Calculated properties

Ba3(BO3)As (space group P63/mmc), carriers: holes by HSE06 with spin-orbit coupling where it matters, averaged at 300 K, over all directions → avg. mh* at the HSE06 level 0.70 m_0
Ag2BeSnTe4 (silver beryllium tin telluride) (space group I-42m) by HSE06 with spin-orbit coupling where it matters, averaged at 300 K, over all directions → avg. mh* at the HSE06 level 0.19 m_0